Computed values

RPBE predicts that a Zn monomer on Al(110) (remark: the same calculation in r2SCAN+rVV10 missed its lab check on metal adatoms) has an adatom adsorption energy, E_ads = E(slab+atom) − E(slab) − E(atom) of -0.878 eV. LAK on r2SCAN geometries predicts that an In atom (bonded to 6 O; 2.75 Å from the defect) at interstitial H (charge +1; as a hydroxyl; nearest metals Zn at 2.2 Å, Zn at 2.5 Å, In at 2.7 Å, In at 2.8 Å and Zn at 2.8 Å) in a-InZnO (In:Zn = 1:3) (remark: such values missed their lab check, which had only other elements; a learned potential made the glass) has a ¹¹⁵In quadrupolar coupling constant C_Q of 112 MHz. rev-vdW-DF2 gives dissociation of adsorbed Si2Cl6 into 2 SiCl3* on Co/Si-terminated CoSi(100) precovered with 2.6 CH2CHCH2 nm⁻² (periodic surface cell of 1.17 square nanometres) a breaking Si–Si bond length in the transition state of 3.81 Å, a ν‡ (magnitude of the imaginary frequency, fixed slab) of 71 cm^-1, a total net Bader charge of the adsorbed species in the TS geometry of -0.87 e and a zero-point vibrational energy correction to the forward reaction barrier of -0.04 eV. r2SCAN+rVV10 predicts that the reaction GeCl4(g) → GeCl3* + Cl* (dissociative adsorption) at the two atoms of one dimer (bare Ge and bare Ge) on otherwise H-passivated Ge(001)-2×1 surface (2.56 nm² simulation cell) has a zero-point energy correction to the activation energy from the adsorbed state of -0.01 eV, a ZPE(TS) − ZPE(separated reactants) of 0.00 eV, a change in zero-point energy on adsorption, before reaction of 0.01 eV and a ΔZPE of reaction (separated reactants → product) of 0.02 eV. r2SCAN+rVV10 predicts that wurtzite AlN with Mg on 25% of the cation sites and Zr on 25% of the cation sites, with the dopants filling whole columns along c (stress-free, Al24Mg12Zr12N48 cell, uniform polarization reversal through the layered hexagonal structure) has a volume per cation site at the transition state of 22.99 Å^3, a (c/a)_TS of 1.284 and a calculated Eg (at the transition state) of 1.98 eV. r2SCAN ΔSCF gives a Ga atom (neighbours O at 1.92, 1.94 and 2.05 Å; H at 1.70 Å; nearest metal Ga at 2.54 Å; 1.7 Å from the defect) at an O vacancy holding one H (charge -1; as H on metal; the missing O was bonded to 2 In and 2 Ga; nearest metals Ga at 1.9 Å, In at 2.1 Å, In at 2.2 Å, Ga at 2.3 Å and Ga at 3.6 Å) in a-InGaO (In:Ga = 1:1) (remark: not checked against measurements; a learned potential made the glass; metals trap two of the electrons, and in HSE06 such forms are almost never as stable as charge +1; without the cell's charged background, about 0.2 eV higher per unit of positive charge) a gallium 2p core-level binding energy minus its mean value in the film without defects of -0.74 eV. r2SCAN on HSE06 geometries gives the complex formed by a hafnium dopant on an aluminum site and the nitrogen vacancy in AlN (charge +1, spin 1/2, about Cs symmetry, nucleus: Al with 4 N at 1.87 to 1.90 Å, 3.28 Å from the atom with the most spin, mean of 2 alike) (remark: the isotropic part lacks core polarization) an a_iso(²⁷Al) of 10.3 MHz and a b(²⁷Al) = (A∥ − A_iso)/2 of 0.89 MHz. LDA on r2SCAN+rVV10 geometries predicts that a T-phase (P42/nmc) Hf0.5Zr0.5O2 (101) film with 6 layers of metal ions and vacuum on both sides (indexed on a 3.6 × 3.6 × 5.2 Å cell, Hf and Zr in alternate planes, bare, doped with 1 Ta for Hf and 1 N for O per 45 Å² cell, dopants in the outermost cation layer) (remark: the same calculation in r2SCAN+rVV10 missed its lab check; the doped film is only metastable; the doped film is only metastable with the dopants in the middle) has a Ta dopant segregation energy from the center of the film (negative favors segregation) of -0.372 eV per Ta. rev-vdW-DF2 predicts that BH3* → BH2* + H* on Cp-precovered Mo(110) (2.3 Cp/nm²) (periodic surface cell of 1.75 square nanometres) (remark: the barrier may be too high, as the path starts above the reactants' lowest state) has a breaking B-H bond distance at the TS of 1.85 Å, a ν‡ (magnitude of the imaginary frequency, fixed slab) of 613 cm^-1, a total net Bader charge of the adsorbed species in the TS geometry of -0.94 e and a zero-point vibrational energy correction to the forward reaction barrier of -0.09 eV. r2SCAN+rVV10//rev-vdW-DF2 predicts that CF2/Ir(100) (remark: the same calculation in rev-vdW-DF2 missed its lab check) has a formation energy relative to HF(g), CH4(g) and H2(g) of 1.52 eV. transition-state theory with Eckart tunneling on CCSD(T)//ωB97X-D3(BJ) predicts that gas-phase ligand exchange between GeH4 and AlI3 to form GeH3I and AlHI2 (remark: not checked against measurements; its basis overbinds saddles with such heavy atoms, so the barrier is probably too low) has a log₁₀ of the rate coefficient in cm³ molecule⁻¹ s⁻¹ at 100 °C in the high-pressure limit of -26.2, a log₁₀ of the rate coefficient in cm³ molecule⁻¹ s⁻¹ at 200 °C in the high-pressure limit of -23.4, a log₁₀ of the rate coefficient in cm³ molecule⁻¹ s⁻¹ at 300 °C in the high-pressure limit of -21.6 and a log₁₀ of the rate coefficient in cm³ molecule⁻¹ s⁻¹ at 400 °C in the high-pressure limit of -20.3. HSE06 on r2SCAN geometries gives a Ga atom (bonded to 5 O at 1.87 to 2.06 Å) in amorphous 2:1:3 indium-gallium-zinc oxide (sample 6, generated by quenching, no defect introduced) (remark: such values missed their lab check; a learned potential made the glass) a ⁷¹Ga QCC (C_Q) of -13.0 MHz.